DFT results

vacancy on the C sublattice near the nitrided SiO2/4H-SiC interface on the polar faces, 3.8 Å from interface 1 into the 4H-SiC, Si-face (0001) 4H-SiC in contact with nitrided SiO2 / r2SCAN (remark: one site in one model; shallow levels aren't counted) / q(EF = E_VBM), 4H-SiC 2 e / equilibrium charge state at EF = EC in 4H-SiC -2 e
interstitial hydrogen near the 4H-SiC(0001)/Al2O3 interface, 2.5 Å into the 4H-SiC from interface 2, the C face, (000-1), of 4H-SiC against Al2O3, bonded to 1 C + 1 Si at charge +1, bonded to 1 C at charge -1 / r2SCAN (remark: one site in one model; shallow levels aren't counted) / q(EF = E_VBM), 4H-SiC 1 e / equilibrium charge state at EF = EC in 4H-SiC -1 e